We ran r²SCAN on C solute at the Σ5(310)[001] STGB in bcc Ta (solute in its most stable interstitial site, area per solute 1.04 nm²) (remark: this method missed its lab check) and found that its segregation energy from an interstitial site in bulk Ta (negative if bound) is -0.88 eV.